First-principles data

Task: estimate the r2SCAN meta-GGA result for Cu5Ag (P4/mmm) (+1.5% uniaxial deformation along [110]).
Answer: theoretical band gap 0.00 eV

Q: What does M08-HX give for CdZn2BeSe4 (P-42m)?
A: The theoretical band gap is 4.90 eV.

Q: What does DSH+SOC give for Hg2Rb2TeSe (C2/m)?
A: The theoretical band gap is 3.14 eV.

Task: estimate the r2SCAN meta-GGA result for TlWOBr4 (C2/m) ((100)-plane biaxial strain: -0.8%).
Answer: theoretical band gap 0.00 eV

Task: estimate the revTPSS result for Sn2C3Si3 (R3m).
Answer: theoretical band gap 0.00 eV

Task: estimate the r2SCANh result for InZn2AgO4 (I-42m) (-2% uniaxial deformation along [110]).
Answer: theoretical band gap 0.87 eV

Q: What does DFT-LDA give for Ta4C2PS (P-6m2)?
A: The theoretical band gap is 0.00 eV.

Task: estimate the HSE03 result for Hf2SnBiSb2 (Cm).
Answer: theoretical band gap 0.00 eV

Q: What does DFT (PBEsol) give for GaPd2La (R-3m) (constrained to the LaNi2Ga lattice)?
A: The theoretical band gap is 0.00 eV.

Task: estimate the DFT (PBEsol) result for PtLaSbO6 (P312) ((0001)-plane biaxial strain: -0.8%).
Answer: theoretical band gap 2.44 eV

Q: What does WC give for LaNb2Al4 (I4/mmm)?
A: The theoretical band gap is 0.00 eV.

Q: What does DFT (PBEsol) give for Tl3Ce3Se2STe3 (Cm) (remark: doubtful: the gap is so narrow that the bands may be crossed or inverted)?
A: The theoretical band gap is 0.02 eV.